When scandium chromium nitride (Sc2CrN3) in I4/mmm is calculated with PBEsol (remark: not the ground state), the polycrystalline shear wave velocity is 5.797 km s⁻¹ and the elastic-constant Debye temperature T_D is 876.5 K.

We ran TASK on InAl3SbAs3 in P3m1 and found that its direction-averaged hole mass m_h (harmonic mean) is 0.292 m_0.

When magnesium cadmium telluride (MgCdTe2) in P-4m2 (-1.2% biaxial strain in the (001) plane) is calculated with AM05, the cell volume per atom is 34.0 Å³ per atom.

We ran rVV10 on CdSbO2F in P21/m (+0.5% biaxial strain in the (100) plane) and found that its E_strain is 0.308 meV atom⁻¹ and its mean biaxial stress (tension positive) is 0.616 GPa.

We ran SevenNet-l3i5 (machine-learned potential) on yttrium indium sulfide (YInS2) in R-3m and found that its elastic tensor component C44 is 7.04 GPa, its ν (Hill average) is 0.337, its isotropic aggregate V_P is 3.538 km s⁻¹, its polycrystalline shear wave velocity is 1.754 km s⁻¹ and its elastic-constant Debye temperature T_D is 197.7 K.

We ran PBEsol on copper zinc zirconium selenide (Cu2ZnZrSe4) in I-42m (remark: doubtful) and found that its static ε_r is 13.4.

We ran PBEsol on calcium bismuth bromide (Ca2BiBr) in R-3m (+2% uniaxial strain along [0001]) and found that its computed VBM–CBM gap is 0.48 eV.

When AuAg in Pmma is calculated with BEEF-vdW, the heat of formation is -0.06 eV/atom. Experiment gives Ag0.5Au0.5 (alloy, Fm-3m) a formation enthalpy of -0.95 kcal/mol (solid solution).